Simulation summary

According to HSE, HfRh (Pm3̄m, cubic) has a Rh spin moment of 0.31 Bohr magnetons. According to GGA-PBE, Heusler Rh₂MnSn (Fm3̄m, cubic) has a Rh spin moment of 0.00 Bohr magnetons and a Mn spin moment of 3.75 Bohr magnetons. According to MS2, B2 YRh (Pm-3m) has a Rh spin moment of 0.00 Bohr magnetons. According to B3LYP, Rh₂FeSn (I4/mmm, tetragonal) has a Rh spin moment of 0.44 Bohr magnetons and a Fe spin moment of 3.51 Bohr magnetons.